Simulation summary

BeAg2GeS4 [I-42m], on the lattice of BeAg2SnS4; DFT-r2SCAN; Hill shear modulus: 25.73 GPa; Hill-averaged Young's modulus: 66.31 GPa; C11: 70.90 GPa; C12: 39.73 GPa; C13: 40.90 GPa
RuAgF6 (ruthenium silver fluoride) [P-31c, trigonal], under 10 GPa; DFT (LDA); total magnetic moment per atom: 0.38 Bohr magnetons per atom
SrAg3 [Pmmn]; DFT-r2SCAN; calculated E_g: 0.00 eV
In5AlN6 [Pm]; DFT-PBEsol; V/N: 14.6 A^3/atom